First-principles data

crystal	symmetry	functional	result
BaCu2Sn	R-3m	r²SCAN	electrons per atom (filled shells, Sn 5p) 3.9; band centre from the Fermi level (filled shells, Sn 5p) -2.76 eV
Au₄Ga₃Sb₃	P3m1	r²SCAN	mean Bader charge (Au) -0.75 e; mean Bader charge (Ga) 0.59 e; mean Bader charge (Sb) 0.40 e